With r2SCAN, we obtain for Ga4As3N [No. 215] a ΔHf of -0.28 eV atom⁻¹.